First-principles data

single V atom on unsupported 1H-phase WSe2 monolayer with one substitutional O at an upper-face Se site; HSE06+rVV10 on r2SCAN+rVV10 geometries (remark: not checked against measurements; the path crosses beside the opening; assumes that the spin changes freely; a lower state that displaces an atom of the sheet isn't counted); activation energy for penetration of the sheet from its lowest-energy site 2.39 eV
TiN(001)/a-SiO2/TiN(001) (+1.7 O/nm²), N atom (bonded to 6 Ti at 2.02 to 2.15 Å; 3.0 Å from the defect's centre; 4.2 Å into the electrode from the electrode's other outer plane) at O on N's site (4.2 Å into the electrode from the electrode's outer plane) in a stack; PBEsol ΔSCF on r2SCAN geometries (remark: atoms' shifts narrowly missed their lab check; one small model of the interface); N 1s BE shift vs. the same atom without the defect 0.09 eV; N 1s ΔBE, initial-state part (with defect minus without, same atom) 0.07 eV; core-hole screening contribution to the N 1s shift with respect to the same atom in the absence of the defect 0.02 eV